Simulation summary

- Sn3ZnO4 (Amm2): vdW-DF3-opt2 average volume per atom 17.8 Å3/atom
- Zr4GaSnN2 (P-6m2): PBEsol lowest optical-branch frequency at the BZ center (negative for an imaginary mode) 73.37 1/cm, phonon resistivity ρ_ph perpendicular to c at T = 300 K 22.65 μΩ cm, phonon-induced electrical resistivity in the c direction at 300 K 59.56 μΩ cm, electron-phonon coupling constant λ 0.493, average distance an electron travels between collisions at 300 K 5.545 nm
- YWN3 (Pm), -1.2% (001) biaxial strain: r2SCAN a 4.002 angstrom, b-axis length 3.579 angstrom, c-axis length 5.612 angstrom, crystal density 6.940 g cm⁻³, average nearest-neighbour interatomic distance 1.948 angstrom, shortest Y–neighbor distance in the first coordination shell 2.260 angstrom
- W4Nb3 (R-3m): PBEsol compression modulus 259 GPa